A surface Rh atom (bonded to H and 9 Rh; level with the adsorbate-free surface's top heavy atom; one of 6 alike) beside reacted SiH4 (split into SiH (on Rh) and 3 × H (on Rh)) on uncovered (111) face of rhodium (coverage 1.01 per nm²) was studied in r2SCAN+rVV10 (remark: other products may be lower), where its bond length Rh-H equals 1.88 Å, its shortest bond length Rh-Rh equals 2.62 Å and its longest bond length Rh-Rh equals 2.74 Å.